At the PBEsol level, TiNbO<sub>4</sub> (Cmmm, orthorhombic) shows a N(E) within ~0.2 eV of E<sub>F</sub> of 0.569 states/eV per atom.
According to PBE, a neutral Te vacancy (4-fold site) in MgY2Te4 (P-6m2) (28-atom cell, from the pure elements) has an E<sub>f</sub> of 3.50 eV.
At the PBE+D3(BJ) level, a freestanding sheet of Bi<sub>2</sub>TeSe<sub>2</sub> (C2/m, monoclinic) (number of layers: 2) shows an average nearest-neighbor distance of 2.932 Å, a height difference Δz between the highest and lowest atoms of 17.22 Å and a mean layer spacing of 9.816 Å.
At the PBEsol level, a freestanding sheet of HfSnPt<sub>2</sub>S<sub>8</sub> shows an E<sub>vac</sub> − E<sub>VBM</sub> of 6.24 eV.